- Pd2AuIn2 (space group P3m1, No. 156): DFT (r2SCAN) average volume per atom 19.3 Å³/atom